{"formula": "CrIr2V3O12", "sg": "Cmm2", "xc": "r2SCAN+U", "remark": "the magnetic order is undecided", "maximum on-site magnetic moment [Bohr magnetons]": 2.26, "net magnetization [T]": 0.00, "unsigned degree of spin polarisation at E_F [%]": 0.00, "lowest energy among non-FM spin configurations, referenced to FM [meV per magnetic atom]": -4}
{"formula": "Nb2VO3", "sg": "P4/mmm", "xc": "r2SCAN+U", "maximum on-site magnetic moment [Bohr magnetons]": 1.58, "net magnetization [T]": 0.00, "unsigned degree of spin polarisation at E_F [%]": 0.00, "lowest energy among non-FM spin configurations, referenced to FM [meV per magnetic atom]": -48}
{"formula": "NaFeS2", "sg": "Pna21", "xc": "r²SCAN", "maximum on-site magnetic moment [Bohr magnetons]": 3.42, "net magnetization [T]": 0.00, "lowest energy among non-FM spin configurations, referenced to FM [meV per magnetic atom]": -507}
{"formula": "FeCr2Te4", "sg": "C2/m", "xc": "r²SCAN", "maximum on-site magnetic moment [Bohr magnetons]": 3.28, "net magnetization [T]": 0.67, "unsigned degree of spin polarisation at E_F [%]": 36, "lowest energy among non-FM spin configurations, referenced to FM [meV per magnetic atom]": 15}
{"formula": "NbMoO4", "sg": "P-421m", "xc": "HSE06", "maximum on-site magnetic moment [Bohr magnetons]": 1.60, "net magnetization [T]": 0.00, "lowest energy among non-FM spin configurations, referenced to FM [meV per magnetic atom]": -24}
{"formula": "Ti3Mn4FeCo4Ge4", "sg": "R3m", "xc": "r²SCAN", "maximum on-site magnetic moment [Bohr magnetons]": 3.09, "net magnetization [T]": 0.24, "unsigned degree of spin polarisation at E_F [%]": 95, "lowest energy among non-FM spin configurations, referenced to FM [meV per magnetic atom]": -86}
{"formula": "BiMnO3", "sg": "Cc", "xc": "r2SCAN+U", "maximum on-site magnetic moment [Bohr magnetons]": 3.48, "net magnetization [T]": 0.75, "unsigned degree of spin polarisation at E_F [%]": 100, "lowest energy among non-FM spin configurations, referenced to FM [meV per magnetic atom]": 56, "experimental value": "BiMnO3 (monoclinic perovskite, C2): ordered moment 3.2 μB (for Mn, 20 K, neutron powder diffraction); BiMnO3 (perovskite): saturation moment per atom 0.72 μB"}
{"formula": "U2Fe3Co", "sg": "R-3m", "xc": "r²SCAN", "maximum on-site magnetic moment [Bohr magnetons]": 2.26, "net magnetization [T]": 0.25, "unsigned degree of spin polarisation at E_F [%]": 53}
{"formula": "MgMo2O5", "sg": "Cmcm", "xc": "r2SCAN+U", "maximum on-site magnetic moment [Bohr magnetons]": 1.01, "net magnetization [T]": 0.00, "lowest energy among non-FM spin configurations, referenced to FM [meV per magnetic atom]": -34}
{"formula": "CaCuNiO4", "sg": "Pnma", "xc": "r²SCAN", "remark": "the magnetic order is undecided", "maximum on-site magnetic moment [Bohr magnetons]": 0.90, "net magnetization [T]": 0.17, "unsigned degree of spin polarisation at E_F [%]": 100, "lowest energy among non-FM spin configurations, referenced to FM [meV per magnetic atom]": -96}
{"formula": "K5Ni6O12", "sg": "P1", "xc": "r2SCAN+U", "remark": "the magnetic order is undecided", "maximum on-site magnetic moment [Bohr magnetons]": 0.94, "net magnetization [T]": 0.03, "lowest energy among non-FM spin configurations, referenced to FM [meV per magnetic atom]": -18}
{"formula": "Na2NiTiO4", "sg": "P2/c", "xc": "r2SCAN+U", "maximum on-site magnetic moment [Bohr magnetons]": 1.68, "net magnetization [T]": 0.00, "lowest energy among non-FM spin configurations, referenced to FM [meV per magnetic atom]": -2}
{"formula": "VNi2Ga2", "sg": "P-3m1", "xc": "PBEsol", "maximum on-site magnetic moment [Bohr magnetons]": 0.92, "net magnetization [T]": 0.21, "unsigned degree of spin polarisation at E_F [%]": 65, "lowest energy among non-FM spin configurations, referenced to FM [meV per magnetic atom]": 7}
{"formula": "Ba2CuMoO6", "sg": "I4/mmm", "xc": "r2SCAN+U", "maximum on-site magnetic moment [Bohr magnetons]": 0.72, "net magnetization [T]": 0.00, "lowest energy among non-FM spin configurations, referenced to FM [meV per magnetic atom]": -23}
{"formula": "CaRu2O6", "sg": "P-31m", "xc": "r²SCAN", "maximum on-site magnetic moment [Bohr magnetons]": 1.43, "net magnetization [T]": 0.00, "lowest energy among non-FM spin configurations, referenced to FM [meV per magnetic atom]": -159}
{"formula": "FePdO2", "sg": "R-3m", "xc": "r2SCAN+U", "maximum on-site magnetic moment [Bohr magnetons]": 3.94, "net magnetization [T]": 0.00, "unsigned degree of spin polarisation at E_F [%]": 0.00, "lowest energy among non-FM spin configurations, referenced to FM [meV per magnetic atom]": -39}
{"formula": "Fe4RhAlSi4", "sg": "P4mm", "xc": "r²SCAN", "maximum on-site magnetic moment [Bohr magnetons]": 0.55, "net magnetization [T]": 0.00, "unsigned degree of spin polarisation at E_F [%]": 0.00, "lowest energy among non-FM spin configurations, referenced to FM [meV per magnetic atom]": -4.6}
{"formula": "MnFeCo2", "sg": "Fm-3m", "xc": "r²SCAN", "maximum on-site magnetic moment [Bohr magnetons]": 3.15, "net magnetization [T]": 2.31, "unsigned degree of spin polarisation at E_F [%]": 21, "lowest energy among non-FM spin configurations, referenced to FM [meV per magnetic atom]": 244}
{"formula": "Pt2VO6", "sg": "I4/m", "xc": "r2SCAN+U", "remark": "the magnetic order is undecided", "maximum on-site magnetic moment [Bohr magnetons]": 0.83, "net magnetization [T]": 0.00, "lowest energy among non-FM spin configurations, referenced to FM [meV per magnetic atom]": 0.0}
{"formula": "CuVF6", "sg": "P-1", "xc": "r²SCAN", "maximum on-site magnetic moment [Bohr magnetons]": 0.75, "net magnetization [T]": 0.00, "lowest energy among non-FM spin configurations, referenced to FM [meV per magnetic atom]": -38}
{"formula": "perovskite strontium molybdate(IV)", "sg": "Pm-3m", "xc": "r²SCAN", "maximum on-site magnetic moment [Bohr magnetons]": 0.78, "net magnetization [T]": 0.00, "unsigned degree of spin polarisation at E_F [%]": 0.00, "lowest energy among non-FM spin configurations, referenced to FM [meV per magnetic atom]": -96}
{"formula": "Ti4V4Fe15Si9", "sg": "F-43m", "xc": "r²SCAN", "maximum on-site magnetic moment [Bohr magnetons]": 1.41, "net magnetization [T]": 0.03, "unsigned degree of spin polarisation at E_F [%]": 2}
{"formula": "Fe4Pd3Au", "sg": "I4/mmm", "xc": "r²SCAN", "maximum on-site magnetic moment [Bohr magnetons]": 3.25, "net magnetization [T]": 1.42, "unsigned degree of spin polarisation at E_F [%]": 61, "lowest energy among non-FM spin configurations, referenced to FM [meV per magnetic atom]": 84}
{"formula": "orthorhombic Li3CrF6", "xc": "HSE06", "maximum on-site magnetic moment [Bohr magnetons]": 2.41, "net magnetization [T]": 0.00, "lowest energy among non-FM spin configurations, referenced to FM [meV per magnetic atom]": 0.0}